According to DFT (PBE), Al2GaIn3As2Sb4 (#8) has an E_mix (ref. Ga2AlAsSb2 and In2AlAsSb2, both Cm) of 0.175 meV atom⁻¹.